Computed values

| Crystal | Symmetry | System | Theory | Remark | Volume [Å³/atom] |
|---|---|---|---|---|---|
| La4O3 | I4/mmm, no. 139 | - | GGA-PBEsol | - | 19.2 |
| Sr2Pd4As3 | I-4m2 | at 2 GPa | GGA-PBEsol | - | 19.9 |
| ZnHgSe2 | Cm, no. 8 | -1.5% uniaxial strain along [11-20] | GGA-PBEsol | doubtful: it relaxed to a cell whose proportions differ from the given one's by over 8% | 25.4 |
| Mn4Co2SnSi | P-4m2 | - | GGA-PBEsol | doubtful | 11.8 |
| MnFe2 | Cmcm, no. 63 | - | PET-OMat-S (machine-learned potential) | - | 11.2 |
| Zn4Pt5Fe | P4/mmm, no. 123 | - | HSE | - | 14.3 |
| Cd3Sn2S2Te3 | R3m | - | PET-OMat-S (machine-learned potential) | - | 27.1 |
| HgSn5Se6 | C2/m, no. 12 | - | MACE-MPA-0 (machine-learned potential) | - | 27.0 |